Simulation summary

| Compound | Symmetry | Functional | Bulk modulus [GPa] | experimental value |
|---|---|---|---|---|
| Sn3VMo3SbO16 | P21/m | r2SCAN meta-GGA | 20 | - |
| IrOsSbTeSeS | Pc | r2SCAN+rVV10 | 157 | - |
| Hf4Si3As5 | Pm | r2SCAN meta-GGA | 126 | - |
| ThHf7C8 | Fm-3m | DFT-LDA | 240 | - |
| Ra2ZnTeO6 | Fm-3m | r2SCAN meta-GGA | 124 | - |
| LuTi5Pt5AuGe6 | Pmm2 | r2SCAN meta-GGA | 152 | - |
| ZnGa2SiAs4 | I-42m | r2SCAN+rVV10 | 77 | - |
| Cs2CuTaSe4 | P1 | r2SCAN+rVV10 | 15 | - |
| Li3Mg2Zn7In3Se2S13 | P1 | r2SCAN meta-GGA | 56 | - |
| Co6Zn2CN | P4/mmm | r2SCAN meta-GGA | 221 | - |
| In2SbAs | P-4m2 | r2SCAN+rVV10 | 52 | - |
| nickel dichromate | P21 | r2SCAN+U | 33 | - |
| ScMo26 | Im-3m | r2SCAN meta-GGA | 259 | - |
| LiCdAl3P4 | P-43m | r2SCAN meta-GGA | 78 | - |
| Pa2SnO6 | Cmcm | r2SCAN meta-GGA | 51 | - |
| Cs2SnF4 | Pnma | r2SCAN meta-GGA | 19 | - |
| LiGdHg7Zn7Se8S8 | Cm | r2SCAN+rVV10 | 58 | - |
| Mg2Ti3Pd19Au4 | C2/m | r2SCAN meta-GGA | 171 | - |
| aluminum nitride | P42/mnm | r2SCAN meta-GGA | 199 | AlN (wurtzite, P63mc): bulk modulus = 208 GPa |
| Ti12Si17As7 | Amm2 | r2SCAN meta-GGA | 135 | - |
| CuNiVO4 | Cmcm | r2SCAN+rVV10 | 156 | - |
| cesium hexafluorotantalate(V) | R-3 | r2SCAN meta-GGA | 14 | - |
| BaLuAgTe3 | Cmcm | r2SCAN+rVV10 | 42 | - |
| Li3SrCaPN4 | P21 | r2SCAN meta-GGA | 75 | - |